DFT results

Task: estimate the r²SCAN+SOC result for CNb2Sb (space group R-3m, no. 166).
Answer: density of states within about 0.4 eV of the Fermi level 0.597 states/eV per atom